Calculated properties

Al4K3Te8Tl in No. 9 | at 0 K, r2SCAN | constant-strain EO figure of merit n³r in the most favorable direction: 75.8 pm/V | maximum ratio of clamped n³r to the dielectric constant in the field direction: 8.24 pm/V